Calculations on substitutional Bi on the Si site (Bi_Si) in zinc silicate-V in #74 (1 in every 4 substituted) with DFT-HSE06 yield a calculated maximum gap around the Fermi energy of 2.159 eV, a calculated HOMO-LUMO gap of 0.711 eV, a total spin moment per cell of 1 Bohr magnetons and a largest local magnetic moment (spin contribution) of 0.295 Bohr magnetons. As measured, undoped Zn2SiO4 (willemite, R-3) has a band gap of 5.4 eV.